rutile TiO$_{2}$ supercell (8 formula units) with 3 Ge substituting for Ti, single SQS, relaxed to zero stress by DFT (LDA) (remark: not checked against measurements) → total energy referenced to 0.625 rutile-phase TiO$_{2}$ plus 0.375 rutile-phase GeO$_{2}$ 62.4 meV per formula unit